Calculated properties

GGA-PBEsol run on yttrium silver antimonide YAgSb2 (P4/nmm) finished: resistivity of a square wire of width 8 nm at 300 K = 35.7 μΩ cm
GGA-PBEsol run on intermetallic MgPt (P4/mmm) finished: resistivity of a square wire of width 8 nm at 300 K = 11.2 μΩ cm